* ordered InP0.5As0.5 (space group Pmc21): LAK calculated VBM–CBM gap 1.09 eV
* BaPtGa2 (space group R-3m), (11-20)-oriented surface, 4.3 Å thick: HISS+SOC calculated VBM–CBM gap 0.00 eV
* Mg4Pt2PdAu (space group R-3m), Cu replacing Pt, on 1 of 8 sublattice sites: HSE06 energy of substitution 1.68 eV
* double perovskite Cs2NaYCl6, neutral interstitial H, supercell of 30 atoms: HSE06 calculated largest gap near E_F 4.463 eV, calculated E_gap (HOMO-LUMO) 4.463 eV, total magnetization of the cell 1 μ_B, largest local magnetic moment (spin contribution) 0.822 μ_B